First-principles data

Calculations on a nearest-neighbor P_Si–C_Si pair in low quartz (SiO₂) (charge 0, spin 1/2, about C1 symmetry, nucleus: O with 1 C at 1.37 Å and 1 Si at 1.63 Å, 1.37 Å from the atom with the most spin) with DD-PBE0 on HSE06 geometries (remark: this charge is never the stable one) yield an isotropic hyperfine parameter a for ¹⁷O of -17.5 MHz, a ¹⁷O anisotropic hfi parameter (A∥ − a)/2 of -18.2 MHz, an electric quadrupole interaction constant eQV_zz/h of O-17 of -9.41 MHz and a Voronoi spin population of the atom of 0.092 electrons. With scalar-relativistic LDA, we obtain for the zirconium–tantalum neutral-atom pair in isolation (lowest-lying state found, measured from the free-atom dissociation limit) (remark: not checked against measurements; lacks spin-orbit coupling, which matters here) a pair potential V(r) at r = 1.8 Å of -2.573 eV and a pair potential V(r) at r = 2 Å of -5.041 eV. With r²SCAN+rVV10, we obtain for hydroxyl-terminated bixbyite In₂O₃(111) (3.4 bridging OH nm⁻²) with an additional 1.1 HCl nm⁻² adsorbed (A = 1.78 nm² per surface cell) (remark: a rebuilt layer, which a real surface needn't reach) an avg. Bader partial charge prior to modification, surface In binding 1 added Cl of 1.94 e, a post-modification mean Bader charge of surface In bound to 1 added Cl of 1.93 e, a mean d(In–O) of intact back bonds, pre-modification, surface In receiving 1 added Cl of 2.188 Å and a ⟨d(In–O)⟩ of the intact back bonds after modification for surface In bonded to 1 of the added Cl atoms of 2.192 Å. With r²SCAN+rVV10, we obtain for wz-Al₀.₇₅Sc₀.₂₅N with a cation-site Lu concentration of 12.5% (zero external stress, random alloy modelled by one Al₃₀Sc₁₂Lu₆N₄₈ SQS, no domain walls) a clamped-ion term e33^(0) of -0.48 C/m², an internal-strain contribution to the piezoelectric constant e33 of 3.13 C/m² and a C33 (clamped-ion) of 355 GPa. With DFT-r2SCAN, we obtain for interstitial O in CaSi in Cmcm a relaxation volume V_rel calculated with a supercell of 192 lattice sites of 5.9 Å^3, a nearest defect atom–Si distance of 1.70 Å and a Q_Bader(O), defect atom of -1.65 e. With harmonic transition-state theory on r²SCAN+rVV10//rev-vdW-DF2, we obtain for the reaction CH3C(C)CHC(CH3)CH2O* + O* → CH3C(C)CHC(CH3)CHO* + OH* on Ru(0001) (remark: the same calculation in rev-vdW-DF2 missed its lab check on barriers) a base-10 logarithm of the per-site forward rate constant in s⁻¹ at 200 °C and unit coverages of -5.1, a base-10 logarithm of the per-site forward rate constant in s⁻¹ at 300 °C and unit coverages of -1.8, a base-10 logarithm of the per-site forward rate constant in s⁻¹ at 400 °C and unit coverages of 0.5 and a log₁₀(k_−1/s⁻¹), reverse step, per site with θ = 1 for each reacting adsorbate, T = 300 °C of 0.3. With DFT-PBEsol, we obtain for SrTiO₃ perovskite with 2 Gd on Sr sites and 1 strontium vacancy per 4 f.u. (lowest-energy configuration found, zero stress, space group Pm, pseudocubic axes with a ≤ b ≤ c) (remark: not checked against measurements; omits the quantum motion that keeps real SrTiO3 non-polar; includes local shifts around the defects) an average a-axis polar displacement of titanium atoms of 0.041 Å, an average polar displacement of Ti along b of 0.140 Å and a mean Ti polar displacement along the c axis of 0.000 Å. With r²SCAN with HSE06 band edges, we obtain for a Crᵢ center in zirconium oxide (ZrO₂) in P4₂/nmc (at the chemical-potential limit giving the lowest formation energy, Δμ(Cr) = 0 eV (elemental reference)) (remark: a lower state may be missing; not checked against measurements) a formation energy (charge +3, Fermi level at VBM) of -8.23 eV, a formation energy (charge +2, Fermi level at VBM) of -4.51 eV, a formation energy (charge +1, Fermi level at VBM) of -0.54 eV, a formation energy (charge 0, Fermi level at VBM) of 4.24 eV and a formation energy (E_F = E_g/2) of 0.33 eV.